Simulation summary

* orthorhombic Hf3TiZn in No. 63: PBEsol+DMFT max. long-lived d moment (PM state) 0.309 μB, max. instantaneous d moment 1.647 μB, m*/m_band 1.097
* CaLa2Ru in C2/m, neutral H interstitial, 24-atom cell, from the pure elements: rev-vdW-DF2 (remark: doubtful: it includes the strain energy of another functional's geometry) formation energy -0.31 eV
* HfTaS2Se2 in Cm, As substituting for Se (next to 3 Ta), 1 in 12: HSE06+D3(BJ) substitutional energy 1.14 eV
* monoclinic InAl4P2As3 in No. 8, (010) surface, t_film = 8.0 Å: r2SCAN E_vac − E_CBM 4.08 eV
* rhombohedral ScInTe2 in No. 166: PBEsol Debye characteristic temperature from elastic data 218.7 K
* BiSb3Te6 in P21/m, (010) surface, 6.4 Å film: HSE06 (remark: doubtful) IP 4.54 eV
* WMoTe4, Cr substituting for W in a sheet, 1 in 6: HSE06 (remark: doubtful: it includes the strain energy of another functional's geometry) substitutional energy 1.39 eV
* monoclinic In2MnZr2S6 in No. 12, (010) surface, t_film = 5.4 Å: r²SCAN+rVV10 (remark: not the ground state) IP 4.80 eV
* monoclinic MgSiPAs in No. 9, (010) surface, t_film = 12.4 Å: HSE06 average nearest-neighbor distance ⟨dNN⟩ 2.339 angstrom, slab thickness between the outermost nuclei 11.23 angstrom, closest atom–atom distance 2.216 angstrom
* indium(III) antimonide-I, aluminum-for-indium substitution, 1 of 16 replaced: PBEsol computed energy gap between occupied and unoccupied states 0.000 eV
* orthorhombic Sn3GeS4Se4 in No. 16: HSE06+D3(BJ) computed band gap 2.45 eV
* rhombohedral ordered In0.6Al0.4Sb in No. 160, (11-20) surface, t_film = 4.5 Å: TASK IP 5.15 eV
* tetragonal LaIrPtSi2 in No. 129, (100) surface, t_film = 6.3 Å: HSE06 computed band gap 0.00 eV
* trigonal Sr3MgV2O9 in No. 164, silicon-for-vanadium substitution, 1 of 6 replaced: r2SCAN substitutional energy 1.46 eV
* Pd2Ni2GeSi in P4mm, neutral Ge-on-Pd antisite (next to 4 Ge, 4 Ni, 4 Pd and 1 Si), 24-atom cell: mBEEF N(E) within ~0.4 eV of EF 0.340 states/eV per atom
* Ti4AlSb in C2/m, (110) surface, 10.2 Å film: r2SCAN E_vac − EF 2.99 eV
* cubic KVCl6 in No. 216, neutral vanadium vacancy, periodic cell with 32 atoms: PBEsol net spin magnetic moment per cell 1 μB, largest atomic spin magnetic moment 0.370 μB
* tetragonal CsAuS2 in No. 127: r²SCAN+rVV10 atomic volume 28.5 A^3/atom
* Pb6SeTe5 in Pmmm, neutral Pb vacancy (site 2 of 4), 24-atom cell, from the pure elements: HSE06 (remark: doubtful: it includes the strain energy of another functional's geometry) formation energy 2.54 eV
* tetragonal nickel monoboride in No. 141: TM N(E) within ~0.2 eV of EF 0.575 states/eV per atom
* orthorhombic PtCu3Zn4 in No. 51: HSE06 N(E) within ~0.4 eV of EF 0.240 states/eV per atom
* tetragonal MgPdGa in No. 107: MACE-MPA-0 (machine-learned potential) lowest zone-center optical phonon frequency (negative if imaginary) 130.4 cm-1
* tetragonal Ti2CrCN2 in No. 107, neutral nitrogen self-interstitial, 30-atom cell, chemical potentials of the pure elements: MACE-MPA-0 (machine-learned potential) (remark: not the ground state) formation energy 1.97 eV
* tetragonal HgGeSb2 in No. 122, (110) surface, t_film = 6.7 Å: HSE06 (remark: doubtful: it includes the strain energy of another functional's geometry) E_surf 0.41 J/m²
* monoclinic MgZn7S5Te3 in No. 8: PBEsol+D3(BJ) computed largest Eg near the Fermi energy 0.898 eV, computed energy gap between occupied and unoccupied states 0.898 eV
* orthorhombic lanthanum titanium trioxide, scandium-for-lanthanum substitution, 1 of 8 replaced: HSE06 (remark: doubtful: the cells may differ in a second way, such as a distortion that only some of them made, so their differences needn't come from the stated change) substitutional energy 1.03 eV
* orthorhombic ordered PbS0.5Se0.5 in No. 65, tin-for-lead substitution (next to 2 S and 4 Se), dopant: Sn, 3.12%: HSE06 (remark: doubtful: the cells may differ in a second way, such as a distortion that only some of them made, so their differences needn't come from the stated change) cell length a 8.614 angstrom, b-axis lattice constant 12.12 angstrom, c lattice constant 8.593 angstrom, average bond length at the dopant site (6 nearest neighbors) 3.025 angstrom, atomic volume change ΔΩ/Ω0 0.223 %
* SiO2 in P-1, Pb substituting for Si (site 2 of 2), 1 in 12: r²SCAN0 computed largest Eg near the Fermi energy 5.676 eV, computed energy gap between occupied and unoccupied states 5.676 eV; vs lab value: undoped SiO2 (phase not stated): band gap 9.0 eV (indirect)
* monoclinic Nb16ZrV in No. 12: optPBE-vdW (remark: doubtful: it includes the strain energy of another functional's geometry) ΔE_mix vs. I4/mmm Nb8V and I4/mmm Nb8Zr 11.69 meV/atom
* tetragonal TaPt8 in No. 139, (110) surface, t_film = 17.7 Å: r2SCAN N(E) within ~0.2 eV of EF 0.905 states/eV per atom
* tetragonal CaLa2O2 in No. 139: PBEsol N(E) within ~0.2 eV of EF 1.046 states/eV per atom, polycrystalline shear modulus in the Voigt-Reuss-Hill approximation 15.95 GPa, Hill-averaged Young's modulus 40.70 GPa, single-crystal elastic constant C11 77.11 GPa, single-crystal elastic constant C12 13.51 GPa, single-crystal elastic constant C13 18.04 GPa
* orthorhombic Fe6PdNi5 in No. 65, neutral oxygen interstitial, periodic cell with 36 atoms: HSE06 N(E) within ~0.4 eV of EF 0.356 states/eV per atom, near-EF spin polarization -40.98 %, largest atomic spin magnetic moment 3.341 μB